Calculations on pyrochlore TaAgO3 with PBEsol yield a computed direct band gap of 1.435 eV.

With PBEsol, we obtain for Al7InN8 [Cm, no. 8] a computed direct band gap of 3.132 eV.

With TASK, we obtain for SnGeC2 [Cm, no. 8] (+1% biaxial strain parallel to (001)) a computed direct band gap of 2.406 eV.

Calculations on GaP (at 4 gigapascals) with GW (G₀W₀@PBE) yield a computed direct band gap of 2.752 eV. As measured, GaP (F-43m) at ambient pressure has a smallest direct gap of 2.88 eV (0 K, optical absorption).